Simulation summary

compound  system  functional  remark  result
H_i near the Si3N4/GaN interface, both polar faces of GaN  2.7 Å into the amorphous Si3N4 from interface 1, the Ga face, (0001), of GaN against Si3N4, bonded to 1 N at charge +2, bonded to 1 Si at charge -1  DFT-HSE06  one site in one model; the defect moves or rebonds away from this site  M_tot (spin) for charge state +2 1 Bohr magnetons; minimum bond length at the H atom (H–N bond), charge state +2 1.018 Å; IAO atomic charge of H for the defect in charge state +2 0.29 e; largest atomic Hirshfeld spin population, on N, charge state +2 0.51 Bohr magnetons
O on C's site with added H near the interface of SiO2 on the polar faces of 4H-SiC  4.2 Å into the 4H-SiC from interface 1, the Si face, (0001), of 4H-SiC against SiO2  DFT-HSE06  one site in one model  M_tot (spin) for charge state 0 1 Bohr magnetons; largest atomic Hirshfeld spin population, on Si, charge state 0 0.29 Bohr magnetons
single P-for-Se substitution in a freestanding 2H-WSe2 monolayer strained in plane to εxx = εyy = −2%  -  DFT-HSE06  such sites, shapes and spins missed their lab check  total magnetic moment (spin only) in charge state 0 1 Bohr magnetons; shortest P–W interatomic distance at charge 0 2.42 Å; Bader charge of the P atom in charge state 0 -0.59 e; total magnetic moment (spin only) in charge state -1 0.0 Bohr magnetons; shortest P–W interatomic distance at charge -1 2.43 Å; Bader charge of the P atom in charge state -1 -0.61 e
a Si vacancy near the interface of SiO2 on Si0.75Ge0.25(001) strained to Si  5.0 Å into the Si0.75Ge0.25 from interface 1, at a site bonded to 1 Ge + 3 Si  DFT-HSE06  one site in one model  M_tot (spin) for charge state +1 1 Bohr magnetons; shortest Si-Ge distance across the vacancy in charge state +1 2.76 Å; largest atomic Hirshfeld spin population, on Si, charge state +1 0.49 Bohr magnetons
a Si dangling bond (backed by three N) with added Cl near the interface of Si3N4 on the polar faces of Al0.25Ga0.75N  1.0 Å into the amorphous Si3N4 from interface 2, the N face, (000-1), of Al0.25Ga0.75N against Si3N4  DFT-HSE06  one site in one model  M_tot (spin) for charge state 0 0.00 Bohr magnetons; minimum bond length at the Cl atom (Cl–Si bond), charge state 0 2.056 Å; IAO atomic charge of Cl for the defect in charge state 0 -0.23 e
silver interstitial near the heterointerface of an amorphous Al2O3 film on amorphous InGaZn4O7  0.1 Å into the amorphous InGaZn4O7 from interface 1, bonded to 4 O at charge +3, bonded to 4 O + 1 Zn at charge +1  DFT-HSE06  one site in one model; its depth differs with its charge  M_tot (spin) for charge state +2 1 Bohr magnetons; minimum bond length at the Ag atom (Ag–O bond), charge state +2 2.076 Å; IAO atomic charge of Ag for the defect in charge state +2 1.09 e; largest atomic Hirshfeld spin population, on Ag, charge state +2 0.40 Bohr magnetons
O vacancy close to the Ge(001)/HfO2 interface  0.2 Å into the amorphous HfO2 from interface 2, the lower (001) face of Ge against HfO2, at a site bonded to 2 Ge + 1 Hf  DFT-HSE06  one site in one model  M_tot (spin) for charge state -2 0.00 Bohr magnetons; shortest Ge-Hf distance across the vacancy in charge state -2 3.68 Å
a Ga vacancy near the interface of Al2O3 on As-terminated In0.5Ga0.5As(001)  5.4 Å into the In0.5Ga0.5As from interface 2, the lower As-terminated (001) face of In0.5Ga0.5As against Al2O3, at a site bonded to 4 As  DFT-HSE06  one site in one model; the defect moves or rebonds away from this site  M_tot (spin) for charge state -1 0.00 Bohr magnetons; minimum arsenic–arsenic separation across the vacancy in the -1 charge state 2.47 Å